HSE06 hybrid DFT predicts that La_{Hf}-Sn_{Hf} in monoclinic hafnia (charge 0, spin 1/2, about C1 symmetry, nucleus: La with 7 O at 2.23 to 2.48 Å, part of the defect, 4.45 Å from the atom with the most spin) (remark: the isotropic part lacks core polarization) has an isotropic hyperfine constant a_iso of ¹³⁹La of 86.9 MHz and an anisotropic ¹³⁹La hyperfine coupling constant b (A∥ = a + 2b) of 24.0 MHz.
HSE06 hybrid DFT gives F_{O}-Hf_{La} in A-lanthana (charge -1, spin 1/2, on the O site with 6 La at a mean 2.73 Å, about C1 symmetry, nucleus: La with 7 O at 2.32 to 2.79 Å, 6.68 Å from the atom with the most spin) (remark: the cell is far too small for this state; the isotropic part lacks core polarization) an isotropic hyperfine constant a_iso of ¹³⁹La of 21.2 MHz and an anisotropic ¹³⁹La hyperfine coupling constant b (A∥ = a + 2b) of -0.32 MHz.